Computed values

r²SCAN predicts that ScHfN2 (space group P4/nmm) has a G of 177 GPa and a Young's modulus of 429 GPa.
r²SCAN gives Pb2Si2O7 (space group C2) a V/N of 13.3 Å3/atom.
r²SCAN+U predicts that PbV2O7 (space group P-1) has a net magnetic moment μ of 0.00 μB per atom.
r²SCAN+rVV10 gives a (100)-oriented surface of Rb5K2Ag8V5O20 (space group C2) (against: CdTe) an ionization energy (IE) calculated with a semilocal XC functional of 4.64 eV and an electron affinity (semilocal DFT) of 2.77 eV.